Formula	Space group	Method	Result
Ba6Te5Se	C2/m, #12	r2SCAN+rVV10	m_e* (DOS) 0.98 m_0; 300 K effective density of conduction-band states N_C 2.4e+19 cm⁻³; energy separation to the next conduction band 0.35 eV; hole effective mass 0.69 m_0; valence band DOS mass 1.6 m_0; effective density of states in the valence band at 300 K 4.9e+19 cm⁻³
AuCl3 (gold(III) chloride)	P2_1/c, #14	r2SCAN+rVV10	m_e* (DOS) 4.8 m_0; 300 K effective density of conduction-band states N_C 2.6e+20 cm⁻³; energy separation to the next conduction band 0.00 eV; hole effective mass 3.4 m_0; valence band DOS mass 7.7 m_0; effective density of states in the valence band at 300 K 5.4e+20 cm⁻³
BaSr2ZrO5	Immm, #71	r²SCAN	m_e* (DOS) 1.3 m_0; 300 K effective density of conduction-band states N_C 3.6e+19 cm⁻³; energy separation to the next conduction band 1.22 eV; hole effective mass 2.8 m_0; valence band DOS mass 7.9 m_0; effective density of states in the valence band at 300 K 5.5e+20 cm⁻³
CaCrO3	C2/c, #15	r2SCAN+U	m_e* (DOS) 2.0 m_0; 300 K effective density of conduction-band states N_C 7.3e+19 cm⁻³; gap to the next-higher conduction band in the same spin channel 0.16 eV; hole effective mass 2.3 m_0; valence band DOS mass 2.7 m_0; effective density of states in the valence band at 300 K 1.1e+20 cm⁻³
Sr3CrN4	Pbca, #61	r²SCAN	m_e* (DOS) 1.9 m_0; 300 K effective density of conduction-band states N_C 6.7e+19 cm⁻³; energy separation to the next conduction band 0.00 eV; hole effective mass 5.6 m_0; valence band DOS mass 8.6 m_0; effective density of states in the valence band at 300 K 6.4e+20 cm⁻³
CaSnSe3	R-3, #148	r2SCAN+rVV10	m_e* (DOS) 0.20 m_0; 300 K effective density of conduction-band states N_C 2.2e+18 cm⁻³; energy separation to the next conduction band 0.81 eV; hole effective mass 1.0 m_0; valence band DOS mass 4.6 m_0; effective density of states in the valence band at 300 K 2.5e+20 cm⁻³
VCoCuGa	F-43m	r²SCAN	m_e* (DOS) 3.7 m_0; 300 K effective density of conduction-band states N_C 1.8e+20 cm⁻³; gap to the next-higher conduction band in the same spin channel 0.23 eV; hole effective mass 2.4 m_0; valence band DOS mass 5.4 m_0; effective density of states in the valence band at 300 K 3.1e+20 cm⁻³
K2Li2CeSe4	C2/m, #12	r2SCAN+rVV10	m_e* (DOS) 30 m_0; 300 K effective density of conduction-band states N_C 4.1e+21 cm⁻³; energy separation to the next conduction band 0.00 eV; hole effective mass 2.3 m_0; valence band DOS mass 3.1 m_0; effective density of states in the valence band at 300 K 1.4e+20 cm⁻³